DFT results

Calculations on interstitial Ni in zinc-blende InSb (F-43m) with DD-RSH-CAM yield a distance from the Ni atom to its nearest neighbour, Sb (charge +2) of 2.79 Å and a distance from the Ni atom to its nearest neighbour, Sb (charge +1) of 2.70 Å.